Crystal, Space group, Case, Theory, Remark, Total magnetization of the cell [μ_B], Largest local magnetic moment (spin contribution) [μ_B]
La3GdPt4Bi4, P-43m, "Ga substituting for Pt, 1 in 8", PBE, doubtful, 13.95, 6.928